1. MgZrZnGa in Pmmm, orthorhombic: r²SCAN magnitude of CQ(Zr) 13.3 MHz, highest zero-field quadrupole resonance frequency of the Zr nuclei 3.83 MHz, EFG tensor eigenvalue Vzz for Zn 5.24 ×10²¹ V/m², ηQ(Zn) 0.63, magnitude of CQ(Zn) 15.5 MHz, highest zero-field quadrupole resonance frequency of the Zn nuclei 4.35 MHz
2. MgCu2As2 in I4/mmm, tetragonal: r²SCAN magnitude of CQ(Cu) 5.19 MHz, highest zero-field quadrupole resonance frequency of the Cu nuclei 2.59 MHz, EFG tensor eigenvalue Vzz for As 11.6 ×10²¹ V/m², ηQ(As) 0.00, magnitude of CQ(As) 86.9 MHz, highest zero-field quadrupole resonance frequency of the As nuclei 43.4 MHz
3. Sc2HfRh4Zn in R-3m, rhombohedral: r²SCAN magnitude of CQ(Hf) 88.3 MHz, highest zero-field quadrupole resonance frequency of the Hf nuclei 18.9 MHz, EFG tensor eigenvalue Vzz for Zn 0.03 ×10²¹ V/m²
4. ThNiSiH in P3m1: r²SCAN magnitude of CQ(Ni) 10.1 MHz, highest zero-field quadrupole resonance frequency of the Ni nuclei 5.04 MHz, EFG tensor eigenvalue Vzz for Si 1.09 ×10²¹ V/m², ηQ(Si) 0.00, EFG tensor eigenvalue Vzz for H 0.18 ×10²¹ V/m², ηQ(H) 0.00
5. RbAuI2Br6 in P-1, triclinic: r²SCAN+rVV10 magnitude of CQ(I) 2782 MHz, highest zero-field quadrupole resonance frequency of the I nuclei 834 MHz
6. SrAu2Br8 in I422, tetragonal: r²SCAN+rVV10 magnitude of CQ(Br) 442 MHz, highest zero-field quadrupole resonance frequency of the Br nuclei 223 MHz
7. Ti4PdIn in P4/mmm: r²SCAN magnitude of CQ(In) 74.6 MHz, highest zero-field quadrupole resonance frequency of the In nuclei 12.4 MHz
8. ScNi2B2 in C2/c: r²SCAN magnitude of CQ(Ni) 9.34 MHz, highest zero-field quadrupole resonance frequency of the Ni nuclei 5.39 MHz, EFG tensor eigenvalue Vzz for B 0.96 ×10²¹ V/m², ηQ(B) 0.60, magnitude of CQ(B) 0.943 MHz, highest zero-field quadrupole resonance frequency of the B nuclei 0.499 MHz
9. LuCuS2 in Pnma, orthorhombic: r²SCAN magnitude of CQ(Cu) 17.2 MHz, highest zero-field quadrupole resonance frequency of the Cu nuclei 8.66 MHz
10. Ti6AlGe in P-6m2, hexagonal: r²SCAN magnitude of CQ(Ge) 9.58 MHz, highest zero-field quadrupole resonance frequency of the Ge nuclei 1.60 MHz
11. Pt5Zn2Ga in Pbam, orthorhombic: r²SCAN magnitude of CQ(Ga) 24.2 MHz, highest zero-field quadrupole resonance frequency of the Ga nuclei 12.5 MHz
12. BaSrCdSbP in Cmc2_1, orthorhombic: r²SCAN+rVV10 magnitude of CQ(Sr) 15.4 MHz, highest zero-field quadrupole resonance frequency of the Sr nuclei 2.53 MHz, EFG tensor eigenvalue Vzz for Cd -5.60 ×10²¹ V/m², ηQ(Cd) 0.40, EFG tensor eigenvalue Vzz for Sb -21.9 ×10²¹ V/m², ηQ(Sb) 0.64
13. Cs2HgBrCl3 in Immm, orthorhombic: r²SCAN+rVV10 magnitude of CQ(Br) 237 MHz, highest zero-field quadrupole resonance frequency of the Br nuclei 118 MHz
14. NaBaAuSnS4 in I-4, tetragonal: r²SCAN+rVV10 magnitude of CQ(Ba) 15.3 MHz, highest zero-field quadrupole resonance frequency of the Ba nuclei 7.65 MHz, EFG tensor eigenvalue Vzz for Sn 2.00 ×10²¹ V/m², ηQ(Sn) 0.00, EFG tensor eigenvalue Vzz for S 12.0 ×10²¹ V/m², ηQ(S) 0.54
15. Zr3CuZn2 in P4/mmm, tetragonal: r²SCAN magnitude of CQ(Zn) 1.44 MHz, highest zero-field quadrupole resonance frequency of the Zn nuclei 0.431 MHz
16. Sc2ZrTiP4 in P2/m, monoclinic: r²SCAN magnitude of CQ(Ti) 4.92 MHz, highest zero-field quadrupole resonance frequency of the Ti nuclei 1.04 MHz
17. Cs4InCl5 in I4, tetragonal: r²SCAN+rVV10 magnitude of CQ(In) 229 MHz, highest zero-field quadrupole resonance frequency of the In nuclei 38.1 MHz
18. La4MgGa3 in P4/mmm: r²SCAN magnitude of CQ(Mg) 0.742 MHz, highest zero-field quadrupole resonance frequency of the Mg nuclei 0.223 MHz
19. CsK4AuBi2 in P6_3/mmc, hexagonal: r²SCAN+rVV10 magnitude of CQ(Bi) 374 MHz, highest zero-field quadrupole resonance frequency of the Bi nuclei 62.3 MHz
20. KCaMoF6 in P-31c, trigonal: r²SCAN+U magnitude of CQ(Ca) 2.88 MHz, highest zero-field quadrupole resonance frequency of the Ca nuclei 0.617 MHz, EFG tensor eigenvalue Vzz for Mo 2.21 ×10²¹ V/m², ηQ(Mo) 0.00, magnitude of CQ(Mo) 1.18 MHz, highest zero-field quadrupole resonance frequency of the Mo nuclei 0.353 MHz
21. MoMnGaC in P-6m2, hexagonal: r²SCAN magnitude of CQ(Mn) 12.2 MHz, highest zero-field quadrupole resonance frequency of the Mn nuclei 3.65 MHz, EFG tensor eigenvalue Vzz for C 0.42 ×10²¹ V/m², ηQ(C) 0.00
22. Sc3Hf4TaN8 in R-3m, rhombohedral: r²SCAN magnitude of CQ(Ta) 97.5 MHz, highest zero-field quadrupole resonance frequency of the Ta nuclei 20.9 MHz
23. CaLaPt10 in Pmmm, orthorhombic: r²SCAN magnitude of CQ(La) 69.8 MHz, highest zero-field quadrupole resonance frequency of the La nuclei 14.9 MHz
24. TaV2MoO6 in R3, rhombohedral: r²SCAN+U magnitude of CQ(Mo) 0.858 MHz, highest zero-field quadrupole resonance frequency of the Mo nuclei 0.257 MHz